Simulation summary

DFT-r2SCAN gives a Zn atom (neighbours O at 1.94, 2.01 and 2.13 Å; H at 1.66 Å; nearest metal In at 3.02 Å; 1.48 Å from the defect) at an O vacancy holding one H (charge -1; as H on metal; the missing O was bonded to 1 In, 1 Ga and 1 Zn; nearest metals Zn at 1.5 Å, Ga at 2.0 Å, In at 2.8 Å, In at 3.2 Å and Ga at 3.3 Å) in amorphous InGaZnO4 (cooled at 270 K/ps) (remark: such values missed their lab check; a learned potential made the glass; it may ionize in a larger cell; metals trap two of the electrons, and in HSE06 such forms are almost never as stable as charge +1) a quadrupole coupling C_Q of ⁶⁷Zn of 24.2 MHz and a field-gradient asymmetry η of 0.45.
DFT-r2SCAN gives B solute atom in the Σ9 (114)/[1-10] symmetric tilt GB of face-centred cubic Ir (interstitial site of lowest energy, 1 impurity atom per 1.25 nm²) (remark: this method missed its lab check) a segregation energy from an interstitial site in bulk Ir (negative if bound) of -1.68 eV.
HSE06 on r²SCAN geometries gives an O atom (bonded to 3 In and 1 Ga; to 2 In, 1 Ga and 1 Zn without the defect; 3.74 Å from the defect) at an O vacancy holding one H (charge -1; as H on metal; the missing O was bonded to 1 In, 1 Ga and 1 Zn; nearest metals Zn at 1.9 Å, In at 2.2 Å, Ga at 2.4 Å, Ga at 3.0 Å and Ga at 3.4 Å) in amorphous indium gallium zinc oxide with an atomic ratio of In:Ga:Zn = 2:1:1 (remark: such values missed their lab check; a learned potential made the glass; metals trap two of the electrons, and in HSE06 such forms are almost never as stable as charge +1; includes a lasting rearrangement of the glass) a quadrupole coupling C_Q of ¹⁷O of 4.66 MHz.
PBEsol ΔSCF on r²SCAN+rVV10 geometries predicts that a surface O atom (bonded to H and Si, and to Mg of the adsorbate; donating an H bond to O; level with the adsorbate-free surface's top heavy atom) beside intact adsorbed MgCp2 on OH- and H-passivated Si(100)-2×1 (one of each per dimer, OH lining one side of the row and H the other) (adsorbed at a surface density of 0.85 × 10¹⁴ per cm²) (remark: its lab check passed, but had no case like this) has a core-level O 1s binding energy (from the vacuum level of the adsorbate-free surface, calibrated to one measured line) of 536.64 eV.